HSE06@PBE gives epsilon-In2S3 a calculated bandgap of 1.68 eV. In the lab, In2S3 (β, I41/amd) shows a band gap of 2.0 eV.
PBE predicts that Bi substituting for Ge in Si2CGe (P3m1) (1 in 9) (remark: doubtful: it includes the strain energy of another functional's geometry) has a substitution energy E_sub of 2.88 eV.
PBE+D3(BJ)+SOC gives AlAg (P4/mmm, no. 123) a density of electronic states g(E) within roughly 0.4 eV on either side of the Fermi level of 0.362 states/eV per atom.
PBE predicts that a neutral Al vacancy (site 4 of 8) in Al8P7As (R3m) (48-atom cell, from the pure elements) has a formation energy E_f of 5.12 eV.